LAK predicts that germanium at the boron position (Ge_B) in monoclinic NaMgBO3 (space group C2/c, monoclinic) (16.7% Ge doping) has a net spin moment of the cell of 1 μB and a largest spin moment on one atom of 0.344 μB.

PBE+D3(BJ) predicts that iron at the gallium position (Fe_Ga) (site 1 of 2) in trigonal ordered In0.5Ga0.5Se (space group P3m1, trigonal) (on 1 of 8 sublattice sites) has a net spin moment of the cell of 3 μB and a largest spin moment on one atom of 2.787 μB.